{"formula": "(101)-oriented CaGa2Al2 surface", "sg": "I4/mmm", "case": "terminated by Al over Ga", "xc": "r2SCAN meta-GGA", "work function φ [eV]": 4.5}
{"formula": "zinc-blende ZnSe", "sg": "F-43m", "case": "Al on Zn's site, in the growth that favours it most", "xc": "r2SCAN with HSE06 band edges", "formation energy at the VBM for charge state +1 [eV]": -1.52, "formation energy at the VBM for charge state 0 [eV]": 0.87}
{"formula": "Cu2CdSnSe2S2", "sg": "C2", "case": "Li dopant on a Cd site (LiCd), at the defect's most favorable μ limit", "xc": "r2SCAN with HSE06 band edges", "formation energy at the VBM for charge state 0 [eV]": 0.66, "formation energy at the VBM for charge state -1 [eV]": 0.71}
{"formula": "(100)-oriented HfVF6 surface", "sg": "Fm-3m", "case": "terminated by a half-occupied layer of F over HfVF4, 2 F and HfVF4", "xc": "r2SCAN+U", "surface energy γ [J m⁻²]": 0.5}
{"formula": "(001)-oriented ZnGeAsP surface", "sg": "I212121", "case": "terminated by a half-occupied layer of As over ZnGe", "xc": "r2SCAN meta-GGA", "depth of empty surface states below the conduction band minimum [eV]": 0.53, "isotropic surface stress f (tensile positive) [N/m]": 1.2}
{"formula": "SrAs3", "sg": "C2/m", "case": "(110) surface, ending in As over Sr", "xc": "r2SCAN+rVV10", "surface energy γ [J m⁻²]": 0.9}
{"formula": "BaPdTeO6", "sg": "P312", "case": "N dopant on an O site (NO)", "xc": "HSE06 hybrid DFT", "ε(0/-1) − E_v [eV]": 2.55, "E_c − ε(0/-1) [eV]": 0.77}
{"formula": "Sn3Te4", "sg": "R-3m", "xc": "r2SCAN+rVV10", "E_exfol [meV/Å^2]": 21.5, "energy of exfoliation [meV per atom]": 48, "N(E_F) of the monolayer [per eV per atom]": 0.40, "monolayer WF [eV]": 4.97, "monolayer thickness t (top to bottom atomic plane) [Å]": 10.99}
{"formula": "SnBiAs", "sg": "C2/m", "xc": "r2SCAN+rVV10", "minimum tin–arsenic bond distance d_min [Å]": 2.69, "shortest Bi–Bi bond length [Å]": 3.02}
{"formula": "Zn2NiO4", "sg": "Imma", "xc": "r2SCAN+U", "magnetization M [μ_B/atom]": 0.0}
{"formula": "(001)-oriented strontium azide surface", "sg": "Fddd", "case": "terminated by a half-occupied layer of N over Sr, from the bulk band edges", "xc": "r2SCAN meta-GGA", "VBM depth below vacuum [eV]": 7.6}
{"formula": "La2MgPt4Si3", "sg": "P-4m2", "case": "(100) surface, ending in LaPt2Si2 over LaMgPt2Si", "xc": "r2SCAN meta-GGA", "work function φ [eV]": 3.9}
{"formula": "Ba2Pd2GaAl", "sg": "Ibam", "xc": "r2SCAN+rVV10", "ΔE_f [eV atom⁻¹]": -0.6}
{"formula": "HgZn2Te3", "sg": "Cc", "case": "Te self-interstitial (Te_i)", "xc": "r2SCAN+rVV10 with HSE06 band edges", "ε(+2/+1) − E_v [eV]": 0.11, "E_c − ε(+2/+1) [eV]": 1.33, "ε(+1/0) − E_v [eV]": 0.28, "E_c − ε(+1/0) [eV]": 1.16}
{"formula": "GdTa7O19", "sg": "P-6c2", "xc": "r2SCAN meta-GGA", "average volume per atom [Å³/atom]": 12}
{"formula": "In0.75Y0.25N", "sg": "P63mc", "case": "statistically disordered mixed crystal", "xc": "r2SCAN meta-GGA", "mean separation between nearest-neighbor indium and nitrogen atoms [Å]": 2.17, "mean separation between nearest-neighbor yttrium and nitrogen atoms [Å]": 2.25}
{"formula": "bismuth tantalate", "sg": "Pnna", "case": "Ta-on-Bi antisite defect (TaBi), at the defect's most favorable μ limit", "xc": "r2SCAN with HSE06 band edges", "defect formation energy at mid-gap [eV]": 1.18}
{"formula": "diamond cubic silicon", "sg": "Fd-3m", "case": "Sb-Pt pair (SbSi–PtSi)", "xc": "HSE06 hybrid DFT", "total magnetisation (charge state +1) [μ_B]": 0, "total magnetisation (charge state 0) [μ_B]": 1}
{"formula": "lithium niobite", "sg": "R3m", "case": "F dopant on an O site (FO), Wyckoff position 3a (0, 0, 0.42)", "xc": "r2SCAN with HSE06 band edges", "remark": "further charges may be stable", "E_ZPL (hole capture, initial charge 0) [eV]": 1.32, "Franck–Condon relaxation energy on hole trapping by the 0 charge state [eV]": 0.62, "average phonon energy for hole capture in charge state 0 [meV]": 35, "lower bound on the electron–phonon coupling strength (Huang–Rhys S) for hole capture at defect charge 0": 17.5, "classical barrier for nonradiative hole capture in charge state 0 [eV]": 0.20, "PL peak position for radiative hole capture by the 0 charge state [eV]": 0.70}
{"formula": "m-hafnium dioxide", "case": "N dopant on an O site (NO)", "xc": "r2SCAN meta-GGA", "remark": "the host may rearrange around N_O(+6); N_O(+6) may not be converged; N_O(+5) may not be converged", "ε(+6/+5) − E_v [eV]": -0.72}
{"formula": "La2ZnPtO6", "sg": "P21/c", "case": "vacant O site (VO), Wyckoff position 4e (0.35, 0.21, 0.05), at the chemical potential limit most favorable to the defect", "xc": "r2SCAN with HSE06 band edges", "remark": "further charges may be stable", "defect formation energy at mid-gap [eV]": 1.63}
{"formula": "Pb0.933Hg0.067Te", "sg": "Fm-3m", "case": "statistically disordered mixed crystal", "xc": "r2SCAN+rVV10", "mixing energy per atom (ΔE_mix) [meV per atom]": 9.9, "ΔH_mix/[x(1 − x)] [eV per shared site]": 0.319, "calculated density [g/cm3]": 8.21, "departure of the cell volume from Vegard's law (positive if larger) [%]": 0.3}
{"formula": "Ba2CaAl2P4", "sg": "C2/m", "case": "Dy dopant on a Ca site (DyCa), at the defect's most favorable μ limit", "xc": "r2SCAN+rVV10 with HSE06 band edges", "formation energy at the VBM for charge state +1 [eV]": -0.73, "formation energy at the VBM for charge state 0 [eV]": 0.27}
{"formula": "cuprite dicopper oxide", "case": "H-Na pair (H_i–Na_Cu)", "xc": "HSE06 hybrid DFT", "total magnetisation (charge state +1) [μ_B]": 0, "total magnetisation (charge state 0) [μ_B]": 1}